orthorhombic CoP2RuY (F222, No. 22) by DFT-HSE06 → calculated band gap 0.0 eV
orthorhombic Ni2Sn (Pmmn, No. 59) by DFT-HSE06 → calculated band gap 0.0 eV